Calculated properties

hybrid DFT (HSE06) gives InAl2GaP3Sb (space group P1) (on the lattice of InAl2GaAs3Sb) a calculated bandgap energy of 1.1 eV.